a-In<sub>2</sub>O<sub>3</sub>, metal atom (of those within 4 Å) whose 1s level changes most at interstitial H (charge +1)
functional: HSE06 ΔSCF on r2SCAN geometries
remark: not checked against measurements; a learned potential made the glass; without the cell's charged background, about 0.2 eV higher per unit of positive charge; some sites aren't minima in HSE06; some sites include a lasting rearrangement of the glass
mean In 3d core-level binding-energy shift over 16 In sites (relative to the In mean in the defect-free film): 0.28 eV
lowest shift in In 3d core-electron binding energy (ΔCEBE) among 16 indium sites, measured from the indium mean in the defect-free film: -0.14 eV
In 3d chemical shift with respect to the average In 3d binding energy in the defect-free film, highest of 16 sites where that atom is indium: 0.93 eV
average In 3d chemical shift for indium bonded to 5 O (8 sites, relative to the mean indium binding energy in the defect-free film): 0.33 eV
average In 3d chemical shift for indium bonded to 6 O (7 sites, relative to the mean indium binding energy in the defect-free film): 0.14 eV